Calculated properties

Compound  Space group  Method  Result
hexagonal YFe  P6₃/mmc  r²SCAN+rVV10  states at the Fermi level per eV per atom of its element (Y 4d) 0.59; states at the Fermi level per eV per atom of its element (Fe 3d) 0.73
monoclinic CuCrW₂O₈  C2/c  r²SCAN+U  electron effective mass 3.20 m_e